Simulation summary

Crystal	System	Method	Electronic DOS in a window of about ±0.2 eV centered on the Fermi energy [states/eV per atom]
MnP-type PtGe	(001)-oriented surface, 12.2 Å slab	PBE	0.376